Calculated properties

r2SCAN predicts that SrAg2Au3 (space group P6/mmm) has a shear modulus G of 29.0 GPa, a tensile modulus of 78.8 GPa, a Poisson's ratio (μ) of 0.36, a ρ_calc of 11.6 g cm⁻³, a K of 91.1 GPa and a universal anisotropy index (5G_V/GR + KV/KR − 6) of 0.13. r2SCAN gives iridium zinc silicide (IrZn₂Si) (space group No. 194) a shear modulus G of 70.6 GPa, a tensile modulus of 185 GPa, a Poisson's ratio (μ) of 0.31, a ρ_calc of 9.93 g cm⁻³, a K of 163 GPa and a universal anisotropy index (5G_V/GR + KV/KR − 6) of 0.62. r2SCAN gives Hf₃NiIr₂ZnGa₂ (space group No. 38) a shear modulus G of 70.7 GPa, a tensile modulus of 187 GPa, a Poisson's ratio (μ) of 0.32, a ρ_calc of 13.5 g cm⁻³, a K of 173 GPa and a universal anisotropy index (5G_V/GR + KV/KR − 6) of 1.4. r2SCAN predicts that strontium hafnium titanium oxide (Sr₄Hf₃TiO₁₂) (space group No. 2) has a shear modulus G of 93.9 GPa, a tensile modulus of 238 GPa, a Poisson's ratio (μ) of 0.27, a ρ_calc of 7.07 g cm⁻³, a K of 170 GPa and a universal anisotropy index (5G_V/GR + KV/KR − 6) of 0.04. r2SCAN+rVV10 gives potassium thorium selenide (KTh₂Se₆) (space group No. 71) a shear modulus G of 24.8 GPa, a tensile modulus of 62.6 GPa, a Poisson's ratio (μ) of 0.26, a ρ_calc of 6.34 g cm⁻³, a K of 40.3 GPa and a universal anisotropy index (5G_V/GR + KV/KR − 6) of 1.3. r2SCAN predicts that nickel platinum sulfide (Ni₂PtS₄) (space group No. 74) has a shear modulus G of 48.0 GPa, a tensile modulus of 124 GPa, a Poisson's ratio (μ) of 0.30, a ρ_calc of 6.47 g cm⁻³, a K of 102 GPa and a universal anisotropy index (5G_V/GR + KV/KR − 6) of 0.03. r2SCAN predicts that strontium chromium nitride (Sr₂CrN₃) (space group No. 2) has a shear modulus G of 49.0 GPa, a tensile modulus of 126 GPa, a Poisson's ratio (μ) of 0.28, a ρ_calc of 4.79 g cm⁻³, a K of 94.9 GPa and a universal anisotropy index (5G_V/GR + KV/KR − 6) of 0.59. r2SCAN+rVV10 gives Cs2AgHgCl6 (space group I4/mmm) a shear modulus G of 12.5 GPa, a tensile modulus of 31.5 GPa, a Poisson's ratio (μ) of 0.26, a ρ_calc of 4.51 g cm⁻³, a K of 21.9 GPa and a universal anisotropy index (5G_V/GR + KV/KR − 6) of 0.48. r2SCAN gives calcium nickel arsenide (CaNi₅As₂) (space group No. 71) a shear modulus G of 58.2 GPa, a tensile modulus of 153 GPa, a Poisson's ratio (μ) of 0.31, a ρ_calc of 7.21 g cm⁻³, a K of 135 GPa and a universal anisotropy index (5G_V/GR + KV/KR − 6) of 0.58. r2SCAN gives intermetallic Ag₆Zn₅Al (space group No. 65) a shear modulus G of 27.6 GPa, a tensile modulus of 76.4 GPa, a Poisson's ratio (μ) of 0.38, a ρ_calc of 8.90 g cm⁻³, a K of 109 GPa and a universal anisotropy index (5G_V/GR + KV/KR − 6) of 12. r2SCAN gives intermetallic Ti₆NbZn₅ (space group No. 65) a shear modulus G of 30.7 GPa, a tensile modulus of 84.9 GPa, a Poisson's ratio (μ) of 0.38, a ρ_calc of 6.23 g cm⁻³, a K of 121 GPa and a universal anisotropy index (5G_V/GR + KV/KR − 6) of 51. r2SCAN predicts that ruthenium titanium germanide (Ru₂TiGe) (space group No. 123) has a shear modulus G of 121 GPa, a tensile modulus of 311 GPa, a Poisson's ratio (μ) of 0.29, a ρ_calc of 9.71 g cm⁻³, a K of 244 GPa and a universal anisotropy index (5G_V/GR + KV/KR − 6) of 0.12. r2SCAN predicts that intermetallic Ti₄CoIr (space group No. 123) has a shear modulus G of 91.5 GPa, a tensile modulus of 231 GPa, a Poisson's ratio (μ) of 0.26, a ρ_calc of 8.25 g cm⁻³, a K of 164 GPa and a universal anisotropy index (5G_V/GR + KV/KR − 6) of 0.15. r2SCAN gives Ti₂O(PO₄)₂ (space group No. 2) a shear modulus G of 19.5 GPa, a tensile modulus of 47.5 GPa, a Poisson's ratio (μ) of 0.21, a ρ_calc of 2.52 g cm⁻³, a K of 11.9 GPa and a universal anisotropy index (5G_V/GR + KV/KR − 6) of 11. r2SCAN predicts that intermetallic ScZr₄Ru (space group No. 12) has a shear modulus G of 49.9 GPa, a tensile modulus of 129 GPa, a Poisson's ratio (μ) of 0.29, a ρ_calc of 6.68 g cm⁻³, a K of 101 GPa and a universal anisotropy index (5G_V/GR + KV/KR − 6) of 0.29. r2SCAN+U predicts that manganese tungsten oxide (Mn₂WO₅) (space group No. 15) has a shear modulus G of 49.8 GPa, a tensile modulus of 134 GPa, a Poisson's ratio (μ) of 0.35, a ρ_calc of 6.54 g cm⁻³, a K of 147 GPa and a universal anisotropy index (5G_V/GR + KV/KR − 6) of 0.74.